When the reaction Ru(dmbd)* → Ru(CH3C(CH)C(CH2)CH3)* + H* on Ru(0001) (dmbd: 2,3-dimethylbutadiene) is calculated with harmonic transition-state theory on r²SCAN+rVV10//rev-vdW-DF2 (remark: the same calculation in rev-vdW-DF2 missed its lab check on barriers), the log10 k<sub>f</sub>(200 °C) in s⁻¹ is 10.9, the log10 k<sub>f</sub>(300 °C) in s⁻¹ is 11.1, the log10 k<sub>f</sub>(400 °C) in s⁻¹ is 11.2 and the log10 of the reverse rate constant in s⁻¹ at 300 °C, per site at unit coverages is 7.9.